Simulation summary

crystal	space group	system	functional	remark	relaxed work of separation (both faces together) [J/m²]
cubic Al	No. 225	decohesion at a (111) layer of gallium atoms substituting for aluminum, Ga areal density 3.63 nm⁻², i.e. 1 per 4 in-plane primitive cells, uncharged cell, interlayer spacing 2.30 Å at the cut	RPBE on rescaled r2SCAN geometries	not checked against measurements	1.368
Co	P63/mmc	cleavage through a sheet of Cd on Co sites in the (0001) plane, 4.78 Cd per nm² or 1 per 4 primitive cells of the plane, neutral cell, cut between atomic planes 1.98 Å apart	r2SCAN+rVV10 on rescaled PBEsol geometries	not checked against measurements	3.48
cubic Cu	No. 225	decohesion at a (111) layer of scandium atoms substituting for copper, Sc areal density 4.52 nm⁻², i.e. 1 per 4 in-plane primitive cells, uncharged cell, interlayer spacing 2.06 Å at the cut	RPBE on rescaled r2SCAN geometries	not checked against measurements	1.894